First-principles data

the gas-phase oxygen transfer Ir(hfac)(CO)2 + N2O → IrO(hfac)(CO)2 + N2, hfac: hexafluoroacetylacetonate; PW6B95-D3(BJ)//ωB97X-D3(BJ) (remark: the same calculation in ωB97M-V missed its lab check on transition metals' reaction enthalpies); H(products) − H(reactants) at 298 K: 44.1 kJ/mol
one H atom on free-standing monolayer h-BN with a four-atom hole (one N and its three neighbours) whose 6 rim atoms each carry one H, at the point of landing; r²SCAN+rVV10; calculated Eg at Γ (74-atom periodic sheet): 2.19 eV